Computed values

formula & observed & theory & remark & result \\
\hline
InSb/CdTe on InSb(110) & the interface of InSb with CdTe: valence band offset = 0.87 eV (in size, (100) face, room temperature deposit, not ordered, abrupt interface, soft X-ray photoemission) & HSE06 + spin-orbit coupling & - & hole barrier from the first layer into the second layer 0.708 eV; calculated band gap of the first layer 0.077 eV; calculated band gap of the second layer 1.267 eV \\
β-Ga$_{2}$O$_{3}$/β-AlIn$_{x}$Ga$_{1-x}$O$_{3}$ (x = 0.5), coherently strained to (010)-oriented β-Al$_{0.25}$Ga$_{1.75}$O$_{3}$ & - & a dielectric-dependent hybrid + spin-orbit coupling & this method failed a lab check: barrier for holes & hole barrier from the first layer into the second layer 0.027 eV \\
KNbO$_{3}$/LaGaO$_{3}$, coherently strained to (001)-oriented KNbO$_{3}$ & - & a dielectric-dependent hybrid + spin-orbit coupling & - & hole barrier from the first layer into the second layer 0.151 eV; calculated band gap of the first layer 2.889 eV; calculated band gap of the second layer 5.442 eV \\
Sr0.5Pb0.5GeO3/SrTiO3 on Sr0.5Pb0.5GeO3(001) & - & a dielectric-dependent hybrid + spin-orbit coupling & - & hole barrier from the first layer into the second layer 0.741 eV; calculated band gap of the first layer 1.280 eV; calculated band gap of the second layer 3.647 eV \\
β-(Al$_{x}$Ga$_{1-x}$)$_{2}$O$_{3}$ (x = 0.75)/β-Al$_{1.25}$In$_{0.25}$Ga$_{0.5}$O$_{3}$, coherently strained to ($\bar{2}$01)-oriented β-Al$_{1.25}$In$_{0.25}$Ga$_{0.5}$O$_{3}$ & - & a dielectric-dependent hybrid + spin-orbit coupling & this method failed a lab check: barrier for holes & hole barrier from the first layer into the second layer -0.297 eV \\
In0.75Ga0.25P/Hg0.3125Zn0.6875S on Ge(110) & - & HSE06 + spin-orbit coupling & - & hole barrier from the first layer into the second layer 0.773 eV; calculated band gap of the first layer 1.621 eV; calculated band gap of the second layer 1.912 eV \\
Y$_{0.5}$Bi$_{0.5}$Al$_{0.5}$Lu$_{0.5}$O$_{3}$/AgNbO$_{3}$, coherently strained to (001)-oriented Y$_{0.5}$Bi$_{0.5}$Al$_{0.5}$Lu$_{0.5}$O$_{3}$ & - & a dielectric-dependent hybrid + spin-orbit coupling & - & hole barrier from the first layer into the second layer 0.206 eV; calculated band gap of the first layer 3.995 eV; calculated band gap of the second layer 2.268 eV \\
In0.125Al0.75Ga0.125N/AlN on AlN(0001) & - & HSE06 + spin-orbit coupling & this method failed a lab check: barrier for holes & hole barrier from the first layer into the second layer 0.480 eV \\